Calculated properties

monoclinic Pb<sub>2</sub>HgO<sub>2</sub>Cl<sub>2</sub> (space group C2/m, #12), at T = 300 K
functional: r2SCAN+rVV10
frequency at 50% cumulative lattice thermal conductivity for 100 nm grains: 41 cm-1
frequency at 90% cumulative lattice thermal conductivity for 100 nm grains: 298 cm-1

monoclinic magnesium iron chromium oxide MgFeCr<sub>4</sub>O<sub>8</sub> (space group Cm, #8), at T = 600 K
functional: r2SCAN+U
frequency at 50% cumulative lattice thermal conductivity for 100 nm grains: 94 cm-1
frequency at 90% cumulative lattice thermal conductivity for 100 nm grains: 325 cm-1

TbS2 (space group P21/c), at 300 K
functional: r2SCAN meta-GGA
frequency at 50% cumulative lattice thermal conductivity for 100 nm grains: 66 cm-1
frequency at 90% cumulative lattice thermal conductivity for 100 nm grains: 160 cm-1

tetragonal ScRuSbO<sub>6</sub> (space group P4<sub>2</sub>nm, #102), at T = 300 K
functional: r2SCAN meta-GGA
frequency at 50% cumulative lattice thermal conductivity for 100 nm grains: 115 cm-1
frequency at 90% cumulative lattice thermal conductivity for 100 nm grains: 274 cm-1

monoclinic lithium gallium tungsten oxide LiGaW<sub>2</sub>O<sub>8</sub> (space group P2/c, #13), at T = 300 K
functional: r2SCAN meta-GGA
frequency at 50% cumulative lattice thermal conductivity for 100 nm grains: 71 cm-1
frequency at 90% cumulative lattice thermal conductivity for 100 nm grains: 278 cm-1

AuCrS2 (space group R-3m), at 300 K
functional: r2SCAN meta-GGA
frequency at 50% cumulative lattice thermal conductivity for 100 nm grains: 103 cm-1
frequency at 90% cumulative lattice thermal conductivity for 100 nm grains: 222 cm-1

tetragonal cesium hexatantalate (space group I4/m, #87), at T = 300 K
functional: r2SCAN meta-GGA
frequency at 50% cumulative lattice thermal conductivity for 100 nm grains: 23 cm-1
frequency at 90% cumulative lattice thermal conductivity for 100 nm grains: 107 cm-1

orthorhombic MnOSe (space group Pnma, #62), at T = 600 K
functional: r2SCAN+rVV10
frequency at 50% cumulative lattice thermal conductivity for 100 nm grains: 79 cm-1
frequency at 90% cumulative lattice thermal conductivity for 100 nm grains: 152 cm-1

hexagonal molybdenum tribromide (space group P6<sub>3</sub>/mcm, #193), at T = 300 K
functional: r2SCAN+U+rVV10
frequency at 50% cumulative lattice thermal conductivity for 100 nm grains: 49 cm-1
frequency at 90% cumulative lattice thermal conductivity for 100 nm grains: 218 cm-1

tetragonal AgInGeSe<sub>4</sub> (space group I-4, #82), at T = 600 K
functional: r2SCAN+rVV10
frequency at 50% cumulative lattice thermal conductivity for 100 nm grains: 29 cm-1
frequency at 90% cumulative lattice thermal conductivity for 100 nm grains: 58 cm-1

BiRuTe (space group P21/c), at 300 K
functional: r2SCAN meta-GGA
frequency at 50% cumulative lattice thermal conductivity for 100 nm grains: 61 cm-1
frequency at 90% cumulative lattice thermal conductivity for 100 nm grains: 125 cm-1

TiMnIrSi (space group F-43m), at 300 K
functional: r2SCAN meta-GGA
frequency at 50% cumulative lattice thermal conductivity for 100 nm grains: 114 cm-1
frequency at 90% cumulative lattice thermal conductivity for 100 nm grains: 301 cm-1